anti-Ruddlesden–Popper Ca$_4$Bi$_2$O (applied [001]–[110] shear of +4.5%) was studied in MACE-MPA-0 (machine-learned potential), where its strain energy equals 5.108 meV per atom and its shearing stress equals 1.273 GPa.